Calculated properties

Formula; Symmetry; System; Theory; Shortest F-C interatomic distance [Å]; Shortest F-Ti interatomic distance [Å]; F–vacancy distance (vacancy on the nearest ideal C site) [Å]
cubic TiC; Fm-3m; diffusion of interstitial F, at the highest saddle point of the 3D migration path, F with 1 C and 3 Ti neighbors and host C off-site, while at the energy minimum F displaces one C and sits on its site; r2SCAN; 1.72; 2.01; 0.84